Formula; Symmetry; Case; Theory; Remark; Result; lab value
Lu- and Nb-codoped o-HfO₂ (Pca2₁), Lu at 3.12% and Nb at 3.12% of the cation sublattice; -; fully relaxed, one Hf₃₀LuNbO₆₄ special quasirandom structure (SQS), single-domain, x_1 along the long axis and x_3 along P, with P referenced to fluorite; HSE06; not checked against measurements; "elastic constant C11 366 GPa; elastic constant C22 417 GPa; elastic constant C33 409 GPa; elastic constant C23 132 GPa; elastic constant C13 103 GPa; elastic constant C12 139 GPa"; -
gas-phase reaction Sb(OEt)3 + HF → SbF(OEt)2 + EtOH; -; -; PBE0-D3(BJ); not checked against measurements; "reaction enthalpy at 298 K -37.1 kJ/mol; reaction entropy at 298 K and 1 bar 31 J/(mol K)"; -
gas-phase reaction Si(NHtBu)(NMe2)3 → Si(NH2)(NMe2)3 + Me2C=CH2; -; -; CCSD(T)//PBE0-D3(BJ); not checked against measurements; activation enthalpy at 298 K (one step) 295.2 kJ/mol; -
the gas-phase dissociation PtF5⁺ → PtF4⁺ + F; -; -; ωB97M-V//ωB97X-D3(BJ); "not checked against measurements; far from the other functionals"; dissociation energy at 0 K 0.79 eV; -
TiAl; #123; C in an interstitial position (Cᵢ), most stable position, C coordination: 2 Al + 4 Ti, C precursor: CH₄, by-product: H₂; RPBE on rescaled r2SCAN geometries; "not checked against measurements; run without spin, though r2SCAN would give the crystal moments"; "solution energy (without zero-point energy) 0.78 eV; solution energy (with zero-point energy from r2SCAN) 0.24 eV"; -
Cl* on Co(0001) with 1 ML H* in fcc hollows; -; coverage of 1.19 × 10¹⁴ cm⁻²; RPBE; not checked against measurements; "adsorption energy (negative if bound) -1.94 eV; adsorption energy (against half a free Cl2 molecule) -0.64 eV"; -
In-Ga-Zn oxide (amorphous, 1:3:6 metal atomic ratio); -; "Zn atom (bonded to 4 O; 3.37 Å from the defect) at interstitial H (charge +1; as a hydroxyl; nearest metals Ga at 2.4 Å, Zn at 2.4 Å, Zn at 2.6 Å, Ga at 3.2 Å and Zn at 3.4 Å)"; r²SCAN; "such values missed their lab check; a learned potential made the glass"; "quadrupole coupling C_Q of ⁶⁷Zn 19.2 MHz; field-gradient asymmetry η 0.65"; -
rutile TiO₂ with 2 Al_Ti and 1 V_O per 8-f.u. cell; -; (001) epilayer, -1% biaxial strain, most stable atomic arrangement identified, sp. gr. Cm, ideal rutile crystal axes chosen so that a ≤ b; PBEsol; "the same calculation in r2SCAN+rVV10 missed its lab check; r2SCAN+rVV10 missed a lab check of how strain shifts anatase's soft mode; undoped rutile TiO2 comes out much too soft"; "soft-mode frequency along a 266 cm-1; soft-mode frequency along b 266 cm-1; soft-mode frequency along c 126 cm-1; soft-mode share of the ionic permittivity along a 0.14; soft-mode share of the ionic permittivity along b 0.14; soft-mode share of the ionic permittivity along c 0.28"; -
bare Cu(111); -; reaction Ru(EtCp)2 → Ru(EtCp)* + EtCp* (Ru(EtCp)2 = bis(ethylcyclopentadienyl)ruthenium), 0.88 nm² cell; optB88-vdW//r2SCAN+rVV10; "r2SCAN+rVV10 missed its lab check on barriers; from a constrained structure, not a true saddle"; "activation barrier (from the adsorbed state) 0.93 eV; transition-state energy (relative to the separated reactants) -0.23 eV"; -
ferroelectric LiNbO3; R3c; interstitial Cl; HSE06; this charge state isn't settled; distance from the Cl atom to its nearest neighbour, Li (charge -1) 2.13 Å; -
an N dangling bond (backed by three Si) near the interface of Si3N4 on Si(111); -; 5.2 Å into the amorphous Si3N4 from interface 1, total charge 0, reaction: N• + H2 → N-H + H; HISS; "one path at one site in one model; not checked against measurements"; reverse barrier 0.52 eV; -
amorphous Al2O3 on amorphous SiO2; -; "Si atom (bonded to 4 O at 1.58 to 1.71 Å; 2.6 Å from the defect's centre; 0.1 Å into the amorphous Al2O3 from the interface) at an O vacancy (charge +2; 0.5 Å into the amorphous SiO2 from the interface) in a stack"; r2SCAN ΔSCF on HSE06 geometries; "atoms' shifts narrowly missed their lab check; one small model of the interface; the frozen core made Si's shifts 12% too large in test molecules"; core-level Si 2p binding-energy shift (relative to the same atom without the defect) 1.92 eV; -
gas-phase dissociative ionization e⁻ + WCp2H → WCpH⁺ + Cp + 2 e⁻; -; -; PBE0-D3(BJ)//ωB97X-D3(BJ); not checked against measurements; thermochemical threshold energy at 0 K 11.62 eV; -
bixbyite-phase Y₂O₃ (111) surface after fluorination (9.3 × 10¹⁴ F atoms/cm²); -; "surface Y atom (bonded to 3 O and 4 F; 1.2 Å below the surface's top heavy atom; one of 5 alike)"; r2SCAN ΔSCF on r2SCAN+rVV10 geometries; "its lab check passed, but had no case like this; one of several forms of this termination; less sure for a transition metal in a compound"; "core-level Y 3d5/2 binding-energy shift (relative to the substrate's own line) 1.55 eV; initial-state part of the Y 3d5/2 shift (relative to the substrate's own line) 1.32 eV; final-state (screening) part of the Y 3d5/2 shift (relative to the substrate's own line) 0.23 eV"; -
Ag; #225; migration of the Si_Ag–Va_Ag pair, path: the lowest for long-range travel; RPBE; -; migration barrier 0.38 eV; -
interstitial C at the (211) twin boundary in θ-CuAl2; -; one solute per 0.74 nm² of boundary area; r²SCAN; not checked against measurements; "Rice-Wang change in the work of separation per solute atom (negative if embrittling) (solute left where the cleavage finds it) -0.11 eV; change in the work of separation per area (solute left where the cleavage finds it) -0.02 J/m²; free-surface segregation energy from an interstitial site in bulk CuAl2 (negative if bound) (solute left where the cleavage finds it) -0.31 eV"; -
CoSi₂; #225; free-standing 0.82 nm thick (111) film, atomic layers: 8, termination: Si on both faces, as-cut spacing to next Si layer: 1.53 Å, temperature: 300 K, transport direction: [12̄1]; r²SCAN; not checked against measurements; "ballistic conductance per width 6.50 G₀/nm; ballistic conductance per cross-sectional area 0.616 ×10¹⁵ S/m²; ratio to the bulk's ballistic conductance per area 0.758; ratio to the bulk's conductivity (at the same constant relaxation time) 0.694"; -
clean Si(001)-(2×1) with one subsurface Ga atom just below the reaction site; -; reaction Si2H6(g) → Si2H5* + H* (dissociative adsorption) at the two atoms of one dimer (bare Si and bare Si), periodic surface cell, 2.36 nm²; HSE06-D3(BJ)//r2SCAN+rVV10; r2SCAN+rVV10 missed its lab check on barriers; "activation barrier (from the adsorbed state) 0.13 eV; transition-state energy (relative to the separated reactants) -0.65 eV; reverse barrier 2.05 eV; overall barrier (largest rise from any state to a later one) 0.13 eV"; -
wurtzite AlN with Mg on 16.7% of the cation sites and Si on 16.7% of the cation sites; -; (0001) film at 0% biaxial strain, one quasi-random Al32Mg8Si8N48 cell, single domain; r²SCAN; not checked against measurements; "elastic constant C11 374 GPa; elastic constant C12 130 GPa; elastic constant C13 103 GPa; elastic constant C33 347 GPa; elastic constant C44 114 GPa"; -
In-Ga-Zn oxide (amorphous, 1:3:2 metal atomic ratio); -; "10 non-hydroxyl O atoms (those within 4 Å of the defect) at interstitial H (charge +1; as a hydroxyl; nearest metals Zn at 2.4 Å, Zn at 2.5 Å, In at 2.6 Å, Zn at 2.7 Å and Zn at 3.0 Å)"; r²SCAN; "not checked against measurements; a learned potential made the glass; without the cell's charged background, about 0.2 eV higher per unit of positive charge"; mean initial-state O 1s binding-energy shift (relative to the same atoms without the defect) 0.06 eV; -
amorphous SiO2 with 4.1 OH per nm²; -; "reaction Mo(CO)6 → Mo(CO)5* + CO at a full inhibitor layer of butyltrihydroxysilane (bound by Si(nBu)(OH)3 + H* → SiC4H11O2* + H2O; 2.8 per nm²), less one molecule per cell,, 1.45 nm² cell"; HSE06-D3(BJ)//r2SCAN+rVV10; "not checked against measurements; one patch of a glass that a learned potential made; the separated products may be too high; the slab has a lower form"; reaction energy (from the separated reactants to the separated products) 0.46 eV; -
an isolated pair of neutral He and Kr atoms; -; lowest electronic state found, spin-unrestricted; scalar-relativistic r2SCAN; -; "expectation value of S² (1.3 Å apart) 0.00; expectation value of S² (1.4 Å apart) 0.00; expectation value of S² (1.5 Å apart) 0.00; expectation value of S² (1.6 Å apart) 0.00; expectation value of S² (1.8 Å apart) 0.00; expectation value of S² (2 Å apart) 0.00"; -
the reaction CCHCHCHC* → CHCHC* + CHC* on Al-terminated Al3Ta(110); -; -; rev-vdW-DF2; -; "C-C distance in the transition state (breaking bond) 2.33 Å; magnitude of the transition state's imaginary frequency (rigid slab) 229 cm-1; net Bader charge on the adsorbate in the transition state -4.42 e; zero-point correction to the forward barrier -0.14 eV"; -
gas-phase reaction Ta(NEt)(OiPr)3 → Ta(NEt)H(OiPr)2 + Me2CO; -; -; ωB97M(2)//PBE0-D3(BJ); "not checked against measurements; the saddle lies below the separated products"; activation enthalpy at 298 K (one step) 184.1 kJ/mol; -
aqueous-phase Ge(OGeH₃)(OH)₂-OGeH₃; -; before the bond indicated by the dash is attacked; B3LYP-D4/C-PCM; -; Ge-O distance (bond to the leaving group) 1.757 Å; -
interstitial H in amorphous In-Ga-Zn oxide (In:Ga:Zn = 1:2:1); -; 171-atom sample no. 4; HSE06 (relaxed in HSE06); "a learned potential made the glass; not checked against measurements; the RPA puts such levels lower in energy"; "transition level below conduction band (+1/-1, between each charge's most stable site, counting only the hydride at -1) -0.89 eV; transition level below conduction band (+1/-1, between each charge's most stable site) -0.67 eV"; -
bare C54 TiSi₂(001) surface; -; "reaction Hf(NMe2)4 → C8H23HfN4* + H* (by C-H scission; Hf(NMe2)4 = tetrakis(dimethylamido)hafnium) at a full inhibitor layer of butanal (bound by butanal → C4H7O* + H*; 3.8 per nm²), less one molecule per cell,, surface cell area 1.57 nm², p = 10 Pa"; transition-state theory on optB88-vdW//r2SCAN+rVV10; "not checked against measurements; a product has no bond to the surface, and might desorb; assumes that the H is carried off; the inhibitors move aside, over an unknown barrier; the slab has a lower form; with estimated vibrations"; "log10 of the net rate per site in s⁻¹, ignoring competing reactions (150 °C) -7.6; log10 of the net rate per site in s⁻¹, ignoring competing reactions (250 °C) -7.0; log10 of the net rate per site in s⁻¹, ignoring competing reactions (350 °C) -7.0"; -
In-Ga-Zn oxide (amorphous, 1:1:4 metal atomic ratio); -; "Zn atom (bonded to 4 O; 3.97 Å from the defect) at an O vacancy holding one H (charge +1; as H on metal; the missing O was bonded to 1 Ga and 2 Zn; nearest metals Ga at 1.7 Å, Zn at 1.9 Å, Zn at 2.9 Å, Ga at 3.4 Å and Zn at 3.4 Å)"; r²SCAN; "such values missed their lab check; a learned potential made the glass"; "quadrupole coupling C_Q of ⁶⁷Zn 12.9 MHz; field-gradient asymmetry η 0.70"; -
co-substituted orthorhombic Hf₀.₅Zr₀.₅O₂ (space group Pbcn, No. 60) with 6.25% La occupancy of the cation sites and 3.12% F occupancy of the anion sites; -; σ = 0, single SQS configuration, Hf₁₅Zr₁₅La₂O₆₂F₂; PBEsol; not checked against measurements; energy relative to the polar Pca21 phase 74.6 meV per formula unit; -
Ni₂Al₃; #164; Mg in an interstitial position (Mgᵢ); PBEsol; not checked against measurements; "formation energy relative to that of Mg's most stable site (extreme Ni-rich limit, where a native defect costs no energy) 0.21 eV; formation energy relative to that of Mg's most stable site (extreme Al-rich limit, where a native defect costs no energy) 0.00 eV; formation energy relative to that of Mg's most stable site (chemical potentials midway between their two extremes) 0.00 eV"; -
ZrSi₂ (130); #63; outer planes as cut: Si/Zr/Si/Si at depths of 0.0/0.1/0.3/1.7 Å, axes: 3.7 × 14.8 × 3.7 Å; RPBE//rev-vdW-DF2; not checked against measurements; work function 3.49 eV; ZrSi2 (Cmcm): work function = 3.95 eV
gaseous LiBr; -; name: lithium bromide; ωB97M-V//ωB97X-D3(BJ); -; "Li 2s share of the extra electron's orbital in the relaxed anion 75 %; share of the extra electron's orbital in the relaxed anion that lies outside the free atoms' occupied shells 21 %; root-mean-square radius of the extra electron's orbital in the relaxed anion 3.4 Å"; -